{"compound": "a-InGaO (In:Ga = 1:1)", "system": "O atom (neighbours Ga at 1.94 Å (which has 3 O), Ga at 2.08 Å (5 O), In at 2.24 Å (6 O), In at 2.26 Å (6 O); 2.79 Å from the defect) at an O vacancy holding two H (charge +1; as H2; the missing O was bonded to 1 In and 2 Ga; nearest metals Ga at 1.8 Å, In at 2.1 Å, Ga at 3.0 Å, Ga at 3.0 Å and Ga at 3.2 Å)", "method": "HSE06 on r²SCAN geometries", "remark": "not checked against measurements; a learned potential made the glass; it may ionize in a larger cell; this form is never the stable one in HSE06", "isotropic hyperfine interaction constant of the ¹⁷O nucleus [MHz]": -45.9, "principal ¹⁷O HFCC (smallest in magnitude) [MHz]": -38.9, "¹⁷O hyperfine coupling Ayy (intermediate-magnitude principal value) [MHz]": -39.3, "principal ¹⁷O hyperfine coupling constant of largest magnitude [MHz]": -59.7}